{"compound": "cesium rubidium potassium antimonide (Cs₃RbK₂Sb₂)", "space_group": "P3m1", "system": "(112̄0) facet, film thickness 12.3 Å", "method": "PBEsol", "mean NN distance [Å]": 3.624, "film thickness t from the outermost nuclear positions [Å]": 9.960, "minimum nearest-neighbour distance [Å]": 3.350}
{"compound": "Sr2MgS3", "space_group": "P-3m1", "method": "PBEsol", "θ_D from elastic constants [K]": 358.5}
{"compound": "W-Ru-Cu compound W₂Ru₅Cu", "space_group": "Amm2", "method": "WC", "average DOS within approximately ±0.4 eV of the Fermi level [states/eV per atom]": 0.771}
{"compound": "magnesium cadmium selenide (MgCdSe₂)", "space_group": "I4̄2d", "method": "r2SCAN+D3(BJ)+SOC", "ΔH_f [eV/atom]": -1.1}
{"compound": "Mg2MnGaN4", "space_group": "Pmn21", "system": "(010) surface, 11.4 Å film", "method": "MS1", "conduction band minimum below the vacuum level [eV]": 2.8}
{"compound": "Sr-Ca-Ag compound Sr₃CaAg₄", "space_group": "P4/mmm", "system": "Pb_Ag, 1/16 substitution", "method": "r2SCAN+SOC", "remark": "doubtful: it includes the strain energy of another functional's geometry", "substitutional energy [eV]": -1.2}
{"compound": "purple gold (AuAl2)", "system": "Bi substitutional on Al, sublattice concentration 1/32", "method": "PBEsol", "average DOS within approximately ±0.4 eV of the Fermi level [states/eV per atom]": 0.318}
{"compound": "rubidium sodium rhodium chloride (Rb₂NaRhCl₆)", "space_group": "P3̄m1", "system": "(101̄0) facet, film thickness 12.0 Å", "method": "PBEsol", "conduction band minimum below the vacuum level [eV]": 3.4}
{"compound": "pseudowollastonite-type strontium metasilicate", "system": "Na_Sr (site 2 of 2), 1/6 substitution", "method": "GAM", "M_tot per cell [μB]": 0.999, "largest atomic spin magnetic moment [μB]": 0.105}
{"compound": "Ba2Au6ZnGa", "space_group": "R-3m", "method": "PET-MAD-S 1.6 (machine-learned potential)", "ΔH_f [eV/atom]": -0.6}
{"compound": "Mg-Hf-Ga compound MgHf₂Ga₉", "space_group": "P4/mmm", "system": "Ti_Hf, 1/8 substitution", "method": "r²SCAN", "unit-cell parameter a [Å]": 4.051, "lattice parameter c [Å]": 12.40, "average distance from the impurity site to the 12 nearest atoms [Å]": 2.840, "ΔV_atom/V_atom [%]": -0.595}
{"compound": "gold copper fluoride (AuCuF₆)", "space_group": "P2₁/c", "system": "(110) facet, film thickness 8.6 Å", "method": "OFR2", "calculated energy band gap [eV]": 0.0}
{"compound": "Mg-Ag-Cu compound Mg₃AgCu₂", "space_group": "P4/mmm", "system": "(110) facet, film thickness 6.6 Å", "method": "r²SCAN", "surface formation energy [J/m^2]": 1.1}
{"compound": "Cd₂Ge₂PSb₃", "space_group": "C2", "method": "PET-OMAD-S (machine-learned potential)", "θ_D from elastic constants [K]": 216.1}
{"compound": "Cr-Ni compound CrNi₄", "space_group": "I4/m", "system": "(001) facet, film thickness 5.2 Å", "method": "r²SCAN", "average DOS within approximately ±0.2 eV of the Fermi level [states/eV per atom]": 1.371, "spin polarization near the Fermi level [%]": -16.43, "largest atomic spin magnetic moment [μB]": 3.691}
{"compound": "V-Mo compound VMo₄", "space_group": "C2/m", "system": "(100) facet, film thickness 12.6 Å", "method": "MS-PBEl", "average DOS within approximately ±0.2 eV of the Fermi level [states/eV per atom]": 0.685}